1. 4H-SiC, chlorine interstitial defect (Cl_i): r²SCAN with HSE06 band edges (1+/0) thermodynamic transition level above the valence band edge 2.75 eV, (1+/0) thermodynamic transition level below the conduction band edge 0.39 eV
2. ZnAlSbTe [R3m], hydrogen interstitial defect (H_i): r²SCAN+rVV10 with HSE06 band edges (1+/1-) thermodynamic transition level above the valence band edge 0.83 eV, (1+/1-) thermodynamic transition level below the conduction band edge 1.22 eV
3. Ga2GeSe [I-42d], fluorine incorporated on the selenium sublattice (F_Se): HSE06 (remark: further charges may be stable) (1+/1-) thermodynamic transition level above the valence band edge 0.67 eV, (1+/1-) thermodynamic transition level below the conduction band edge 0.53 eV
4. CdGaSbS [R3m], antisite antimony on the sulfur sublattice (Sb_S): r²SCAN+rVV10 with HSE06 band edges (0/1-) thermodynamic transition level above the valence band edge 0.03 eV, (0/1-) thermodynamic transition level below the conduction band edge 0.88 eV
5. chalcopyrite AgGaSe2 [I-42d], vacant silver site (Vac_Ag): r²SCAN with HSE06 band edges (0/1-) thermodynamic transition level above the valence band edge 0.05 eV, (0/1-) thermodynamic transition level below the conduction band edge 1.35 eV
6. zinc-blende CdTe, arsenic incorporated on the tellurium sublattice (As_Te): DD-RSH-CAM (remark: further charges may be stable) (1+/0) thermodynamic transition level above the valence band edge 0.12 eV, (1+/0) thermodynamic transition level below the conduction band edge 1.85 eV, (0/1-) thermodynamic transition level above the valence band edge 0.46 eV, (0/1-) thermodynamic transition level below the conduction band edge 1.51 eV; vs experiment: CdTe (F-43m): defect level above the valence band = 92 meV (for As, acceptor on Te site, 1s3/2 ground state), defect level above the valence band = 92 meV, or 0.092 eV (for As, shallow acceptor, Te site)
7. CaZr(SO4)3 [R3c], nitrogen incorporated on the oxygen sublattice (N_O), site 18b at 0.19 0.45 0.32: r²SCAN with HSE06 band edges (1+/0) thermodynamic transition level above the valence band edge 1.27 eV, (1+/0) thermodynamic transition level below the conduction band edge 4.63 eV, (0/1-) thermodynamic transition level above the valence band edge 2.44 eV, (0/1-) thermodynamic transition level below the conduction band edge 3.46 eV
8. Sr2ZnBiP [P21/m], aluminum incorporated on the zinc sublattice (Al_Zn): r²SCAN+rVV10 with HSE06 band edges (1+/0) thermodynamic transition level above the valence band edge 0.53 eV, (1+/0) thermodynamic transition level below the conduction band edge 0.30 eV
9. AgBiS2 [R-3m], nitrogen incorporated on the sulfur sublattice (N_S): r²SCAN with HSE06 band edges (0/1-) thermodynamic transition level above the valence band edge 0.00 eV, (0/1-) thermodynamic transition level below the conduction band edge 1.11 eV
10. fibrous red P [P-1], interstitial H: HSE06 (1+/1-) thermodynamic transition level above the valence band edge 1.61 eV, (1+/1-) thermodynamic transition level below the conduction band edge 0.74 eV
11. IrPTe [Pbca], oxygen incorporated on the phosphorus sublattice (O_P): HSE06 (1+/0) thermodynamic transition level above the valence band edge 1.04 eV, (1+/0) thermodynamic transition level below the conduction band edge 0.48 eV, (0/1-) thermodynamic transition level above the valence band edge 1.17 eV, (0/1-) thermodynamic transition level below the conduction band edge 0.36 eV
12. Zn3BeTe4 [I-42m], Al on Be's site: r²SCAN+rVV10 with HSE06 band edges (1+/1-) thermodynamic transition level above the valence band edge 2.23 eV, (1+/1-) thermodynamic transition level below the conduction band edge 0.55 eV
13. CaIn2O4 [Fd-3m], tin incorporated on the indium sublattice (Sn_In): DD-RSH-CAM (1+/0) thermodynamic transition level above the valence band edge 4.89 eV, (1+/0) thermodynamic transition level below the conduction band edge 0.05 eV
14. NaPbB5O9 [P21/c], vacant boron site (Vac_B), site 4e at 0.41 0.56 0.13: HSE06 (2+/1+) thermodynamic transition level above the valence band edge 0.22 eV, (2+/1+) thermodynamic transition level below the conduction band edge 5.72 eV, (1+/0) thermodynamic transition level above the valence band edge 2.16 eV, (1+/0) thermodynamic transition level below the conduction band edge 3.79 eV, (0/1-) thermodynamic transition level above the valence band edge 2.24 eV, (0/1-) thermodynamic transition level below the conduction band edge 3.71 eV
15. ordered GaAs0.75P0.25 [P-43m], phosphorus self-interstitial (P_i): r²SCAN with HSE06 band edges (0/1-) thermodynamic transition level above the valence band edge 0.84 eV, (0/1-) thermodynamic transition level below the conduction band edge 0.83 eV
16. ordered Cd0.5Zn0.5Se [Pmn21], lithium incorporated on the zinc sublattice (Li_Zn): DD-RSH-CAM (0/1-) thermodynamic transition level above the valence band edge 0.07 eV, (0/1-) thermodynamic transition level below the conduction band edge 2.34 eV